Compound  Symmetry  Case  Method  Remark  Result  experiment
(010)-oriented monoclinic LaSbP2 surface  Cm  15.9 Å film  DFT (PBEsol)  -  conduction band minimum below the vacuum level 4.31 eV  -
Li4CuNBr2  Immm  Te substituting for Br, 1 in 10  WC  -  total magnetization of the cell 0.999 Bohr magnetons; maximum atom-resolved spin moment 0.104 Bohr magnetons  -
(10-10)-oriented trigonal Zr6CO2 surface  P-31m  4.9 Å film  hybrid DFT (HSE06)  -  electron work function 3.13 eV  -
MoO3-II  P21/m  Lu substituting for Mo, 1 in 8  DFT (r2SCAN)  -  total magnetization of the cell 3 Bohr magnetons; maximum atom-resolved spin moment 1.474 Bohr magnetons  -
Ni4AuAl3  P4/mmm  -  DFT (LDA)  -  average DOS within approximately ±0.4 eV of the Fermi level 0.478 states/eV per atom  -
Hf3Zn3N  Fd-3m  -  HSEsol  -  average DOS within approximately ±0.4 eV of the Fermi level 0.475 states/eV per atom  -
(010)-oriented orthorhombic SnSi2Ge3 surface  Cmc2_1  10.5 Å film, hydrogen-capped  hybrid DFT (HSE06)  -  computed energy gap 0.62 eV  -
orthorhombic antimony thiophosphate (SbPS4)  C222_1  (110) surface plane, 10.9 Å film  HISS+SOC  doubtful: the cells may differ in a second way, such as a distortion that only some of them made, so their differences needn't come from the stated change  conduction band minimum below the vacuum level 3.87 eV  -
(010)-oriented orthorhombic MgCoAs surface  Pnma  7.9 Å film  DFT (PBEsol)  -  electron work function 4.27 eV  -
V7Co  Im-3m  -  DFT (PBEsol)  -  average DOS within approximately ±0.4 eV of the Fermi level 1.300 states/eV per atom  -
(111)-oriented cubic Y6In2N surface  Fm-3m  5.5 Å film  hybrid DFT (HSE06)  doubtful: it includes the strain energy of another functional's geometry  E_surf 1.04 J/m2  -
cubic Cu7Si  Fm-3m  Ge substituting for Si (Ge_Si), 1 in 4  hybrid DFT (HSE06)  -  average DOS within approximately ±0.4 eV of the Fermi level 0.188 states/eV per atom  -
Hf4SnC2Bi  P-6m2  neutral Bi-on-Hf antisite (site 1 of 2), 32-atom cell  DFT (PBEsol)  -  average DOS within approximately ±0.4 eV of the Fermi level 0.396 states/eV per atom  -
Nb3Rh  Pm-3n  Ta substituting for Nb, 1 in 24  N12  -  average DOS within approximately ±0.4 eV of the Fermi level 0.928 states/eV per atom  -
Nb6Mn3O11  P-3m1  neutral Nb interstitial, 40-atom cell  r²SCAN+rVV10  not the ground state; doubtful: the moment doesn't fit the electron count, so bands are partly filled on this k-mesh  total magnetization of the cell 28.62 Bohr magnetons; maximum atom-resolved spin moment 4.340 Bohr magnetons  -
(11-20)-oriented 4H-elemental silver surface  P6_3/mmc  7.2 Å film  SCC-DFTB (tight binding)  -  E_surf 1.24 J/m2  Ag (Fm-3m): mean surface energy = 1.14 J/m² (crystal-vapor)
Sb2Te3Se2  Cm  -  HSE06+D3(BJ)  -  atomic volume 30.5 Å³ per atom  -
rhombohedral Ti2RhN  R-3m  -  MACE-MPA-0 (machine-learned potential)  -  elastic modulus C44 35.21 GPa; Poisson's ratio (Voigt–Reuss–Hill average) 0.348; aggregate compressional wave velocity V_P 6.090 km/s; aggregate shear-wave velocity V_S 2.943 km/s; Debye temperature derived from elastic moduli 424.2 K  -
(0001)-oriented trigonal Ta2MoCo9 surface  P-3m1  18.6 Å film  DFT (r2SCAN)  -  average DOS within approximately ±0.2 eV of the Fermi level 0.939 states/eV per atom  -
tetragonal YRuSi  P4/nmm  -  hybrid DFT (HSE06)  -  average DOS within approximately ±0.2 eV of the Fermi level 0.484 states/eV per atom  -
beta-gallium(III) nitride  -  Co substituting for Ga (Co_Ga), 1 in 16  TASK  -  total magnetization of the cell 4.001 Bohr magnetons; maximum atom-resolved spin moment 2.888 Bohr magnetons  -
YPt2Al  P63/mmc  (11-20) surface, 10.8 Å film  DFT (r2SCAN)  -  mean distance to the closest neighbouring atom 2.629 Å; film thickness measured between the outermost atomic centers 8.568 Å; closest atom–atom distance 2.518 Å  -
orthorhombic FeCoNi6B4  Amm2  -  DFT (PBEsol)  -  ρ_calc 8.316 g/cm³; mean distance to the closest neighbouring atom 2.101 Å; cell parameter a 4.182 Å; length of lattice vector b 6.985 Å; cell length c 6.974 Å; mean interatomic distance between cobalt and its 15 nearest neighbouring atoms 2.439 Å  -
InGa4AlSb6  Cm  (010) surface, 13.1 Å film  DFT (r2SCAN)  -  computed energy gap 1.04 eV  -